## CuAlSe<sub>2</sub>(110) (I-42d) with a MgSiAs<sub>2</sub>(110) (I-42d) overlayer
r²SCAN+rVV10 results
W<sub>sep</sub>: 0.66 J/m²
minimum distance across the interface: 2.24 Å
interface dipole: -0.29 eV

## Im-3m Fe(100) on P4mm PbTiO3(100)
r²SCAN+rVV10 results
minimum interfacial distance: 1.90 Å
interface dipole: -0.42 eV

## Ga in place of Si at the interface of NiSi2(001) on Si(001), 0.84×10¹⁴ per cm²
DFT (r2SCAN) results
remark: an idealized interface; this method failed its lab check
ΔΦ<sub>Bn</sub> (doped − undoped): 0.01 eV

## LaCu<sub>2</sub> contact to InP(001)
r²SCAN with HSE06 band edges results
remark: this method failed its lab check
electron injection barrier: -0.10 eV
hole injection barrier: 1.43 eV

## interface between Ga(010) and GaN(11−20)
r²SCAN+rVV10 results
remark: this method failed its lab check
W<sub>sep</sub>: 1.87 J/m²
interfacial work of adhesion (bounded above by 2γ of the metal): 1.87 J/m²

## InSe(0001) (R3m) with a NbN(10-10) (P-6m2) overlayer
r²SCAN+rVV10 results
remark: this method failed a lab check: work of separation
W<sub>sep</sub>: 0.31 J/m²

## interface between NiAl(110) and WSi<sub>2</sub>(110)
r²SCAN+rVV10 results
W<sub>sep</sub>: 3.49 J/m²
interfacial work of adhesion (bounded above by 2γ of the metal): 3.49 J/m²
contact angle: 42 degrees
interface spacing: 2.14 Å

## Li<sub>2</sub>CN<sub>2</sub>(101) (I4/mmm) with a Pd<sub>2</sub>Si(11-21) (P-62m) overlayer
r²SCAN+rVV10 results
remark: this method failed a lab check: work of separation
W<sub>sep</sub>: 0.80 J/m²

## Al_Si at the NiSi<sub>2</sub>(110)/Si(110) interface, areal density 1.59 × 10¹⁴ cm⁻²
DFT (r2SCAN) results
remark: an idealized interface; this method failed its lab check
energy difference ΔE for Si-site substitution in bulk-like Si, measured from the main interface site: 1.87 eV
substitutional impurity energy in the fifth atomic plane of silicon, referenced to the principal interfacial site: 1.75 eV
energy for Si-site substitution in the third atomic layer of Si with respect to the main interfacial site: 1.57 eV
relative energy when substituting for Si in the first Si atomic layer (main interface site = 0): 0.78 eV
energy change on moving the impurity from the main interface site to the Si site in the first atomic layer of NiSi<sub>2</sub>: 0.00 eV
energy change on moving the impurity from the main interface site to the Si site in the second atomic layer of NiSi<sub>2</sub>: 0.00 eV

## XeF<sub>4</sub>(10-2) (P2<sub>1</sub>/c) with a Sb<sub>2</sub>Se<sub>3</sub>(100) (Pnma) overlayer
r²SCAN+rVV10 results
W<sub>sep</sub>: 1.11 J/m²
minimum interfacial distance: 1.93 Å
interface dipole: -2.58 eV

## B in place of Si at the interface of TiN(111) on Si(111), 1.95×10¹⁴ per cm²
hybrid DFT (HSE06) results
remark: a lone dopant may differ; an idealized interface; the same calculation in r2SCAN failed its lab check
n-type SBH: 0.52 eV
p-type SBH: 0.63 eV

## Sb(0001)/MoSi<sub>2</sub>N<sub>4</sub> monolayer junction
r²SCAN+rVV10 results
ideal work of separation (unrelaxed): 0.242 J/m²
interface distance d: 3.558 Å
contact work function: 4.291 eV
change in vacuum level upon adsorption of the 2D material: -0.208 eV